r2SCAN+D3(BJ) predicts that SiSSe [P2_1/c] (+2% [001] uniaxial strain, lateral dimensions fixed) (remark: doubtful) has a hole mass (harmonic mean over directions) of 1.959 m_e.

DFT (LDA) gives C8H7ClO2Ru [P-1] (remark: doubtful) a hole mass (harmonic mean over directions) of 7.845 m_e.

rVV10 predicts that C10H8As3O6Ta [C2] (remark: doubtful) has a hole mass (harmonic mean over directions) of 5.938 m_e.

rev-vdW-DF2 gives HfS3 [P2_1/m] (ε_[100] = +3%, uniaxial) a hole mass (harmonic mean over directions) of 0.638 m_e, an energy relative to the unstrained cell of 5.502 meV/atom and a uniaxial stress, positive in tension of 2.880 GPa.

hybrid DFT (HSE06) predicts that NaCl3 [R-3m] (ε_[1-100] = -1%, uniaxial) (remark: doubtful) has a hole mass (harmonic mean over directions) of 2.240 m_e.

DFT (r2SCAN) gives ZrSnSe2S2 [P-4] (+1.6% equibiaxial strain in (110)) (remark: doubtful) a hole mass (harmonic mean over directions) of 2.190 m_e.

DFT (r2SCAN) gives Zn3HgSe4 [Fmm2] (Amm2 order) a hole mass (harmonic mean over directions) of 0.216 m_e and an energy relative to the Pmm2 order of -2.971 meV/atom.

r2SCAN+D4 gives Li6UO6 [R-3m] (under biaxial strain of +3% in the (0001) plane, other dimensions fixed) (remark: doubtful) a hole mass (harmonic mean over directions) of 2.590 m_e.

DFT-PBEsol gives Rb2Na2Pb4SbAs3 [Cm] (under biaxial strain of +2% in the (001) plane, other dimensions fixed) (remark: doubtful: the gap is so narrow that the bands may be inverted) a hole mass (harmonic mean over directions) of 0.398 m_e.

rev-vdW-DF2 predicts that B2S2O9 [C2] (+1.5% biaxial strain in the (001) plane) has a hole mass (harmonic mean over directions) of 2.692 m_e, an energy relative to the unstrained cell of 2.030 meV/atom and a mean in-plane stress, positive in tension of 2.416 GPa.

HSE06+D3 predicts that C6H10N4O [P-1] (remark: doubtful) has a hole mass (harmonic mean over directions) of 5.352 m_e.

rVV10 gives C10H2I2O2S2 [P2_1/c] (under 6 GPa) a hole mass (harmonic mean over directions) of 0.940 m_e.